DFT results

FRhSe (#156); r2SCAN+rVV10; exfoliation energy (E_exf): 31.7 meV/Å²; energy of exfoliation: 105 meV/atom; work function difference ΔΦ between the two faces of the monolayer: 1.85 eV; monolayer thickness between outermost atomic centers: 2.39 Å
Fe2NbTe3 (P21/m); r2SCAN+rVV10; exfoliation energy (E_exf): 21.4 meV/Å²; energy of exfoliation: 72 meV/atom; density of states D(E_F) of the free-standing layer: 0.19 per eV per atom; monolayer band overlap: 0.61 eV; monolayer WF: 4.57 eV
Cl8GeMn3 (#166); r2SCAN+U+rVV10; exfoliation energy (E_exf): 12.1 meV/Å²; energy of exfoliation: 49 meV/atom; ionization potential of the 2D sheet: 6.92 eV; electron affinity of the monolayer: 3.23 eV
CaCoP (P4/nmm); r2SCAN+rVV10; exfoliation energy (E_exf): 56.6 meV/Å²; energy of exfoliation: 133 meV/atom; density of states D(E_F) of the free-standing layer: 0.25 per eV per atom; monolayer band overlap: 0.09 eV; monolayer WF: 3.07 eV
Ca3Cu2 (#36); r2SCAN+rVV10; exfoliation energy (E_exf): 63.4 meV/Å²; energy of exfoliation: 156 meV/atom; density of states D(E_F) of the free-standing layer: 0.50 per eV per atom; monolayer WF: 2.96 eV; monolayer thickness between outermost atomic centers: 8.62 Å
YI3 (R-3); r2SCAN+rVV10; exfoliation energy (E_exf): 11.3 meV/Å²; energy of exfoliation: 69 meV/atom; ionization potential of the 2D sheet: 6.84 eV
Se2Ta (#186); r2SCAN+rVV10; exfoliation energy (E_exf): 22.7 meV/Å²; energy of exfoliation: 78 meV/atom; density of states D(E_F) of the free-standing layer: 0.46 per eV per atom; monolayer WF: 5.46 eV; single-layer total magnetization: 0.81 μB per formula unit
GeSe4Ti (#36); r2SCAN+rVV10; exfoliation energy (E_exf): 21.8 meV/Å²; energy of exfoliation: 67 meV/atom; ionization potential of the 2D sheet: 5.22 eV; electron affinity of the monolayer: 4.39 eV
Se2Si (#115); r2SCAN+rVV10; exfoliation energy (E_exf): 16.3 meV/Å²; energy of exfoliation: 69 meV/atom; ionization potential of the 2D sheet: 5.10 eV; electron affinity of the monolayer: 3.63 eV
CrISe (#63); r2SCAN+rVV10; exfoliation energy (E_exf): 10.3 meV/Å²; energy of exfoliation: 32 meV/atom; exfoliation energy relative to a lower-energy bulk stacking: 15.2 meV/Å²
CoFrP (#12); r2SCAN+rVV10; exfoliation energy (E_exf): 14.9 meV/Å²; energy of exfoliation: 40 meV/atom; density of states D(E_F) of the free-standing layer: 0.50 per eV per atom; monolayer WF: 2.18 eV; single-layer total magnetization: 0.09 μB per formula unit
GaS (#166); r2SCAN+rVV10; exfoliation energy (E_exf): 15.4 meV/Å²; energy of exfoliation: 43 meV/atom; ionization potential of the 2D sheet: 6.45 eV; electron affinity of the monolayer: 3.48 eV
C11H10Cu2I2N2S (P-1); r2SCAN+rVV10; exfoliation energy (E_exf): 17.6 meV/Å²; energy of exfoliation: 28 meV/atom; ionization potential of the 2D sheet: 3.98 eV
TaS2 (R-3m); r2SCAN+rVV10; exfoliation energy (E_exf): 21.5 meV/Å²; energy of exfoliation: 70 meV/atom; exfoliation energy relative to a lower-energy bulk stacking: 23.0 meV/Å²; density of states D(E_F) of the free-standing layer: 0.47 per eV per atom; monolayer WF: 5.16 eV
BaCaZn (Cmcm); r2SCAN+rVV10; exfoliation energy (E_exf): 43.4 meV/Å²; energy of exfoliation: 143 meV/atom; density of states D(E_F) of the free-standing layer: 0.91 per eV per atom; monolayer WF: 2.41 eV; monolayer thickness between outermost atomic centers: 8.38 Å
C10H12CdN4O4 (#2); r2SCAN+rVV10; exfoliation energy (E_exf): 11.5 meV/Å²; energy of exfoliation: 19 meV/atom; ionization potential of the 2D sheet: 5.68 eV; electron affinity of the monolayer: 1.41 eV; monolayer thickness between outermost atomic centers: 7.99 Å